hydroxylated (101) face of α-cristobalite SiO2 with 4.9 OH nm⁻² present as single silanols, band of the Hf-N stretch of N bonded to two C and Hf (mixed with the rock of CH3 bonded to C; the highest in wavenumber of 3 such; one mode per cell) at the reacting site after the step O-H* + Hf(NEtMe)4 → O-Hf(NEtMe)3* + HNEtMe, lateral cell size 1.6 nm²; rev-vdW-DF2 (remark: the product may have lower forms); average length of the stretching bonds: 2.029 angstrom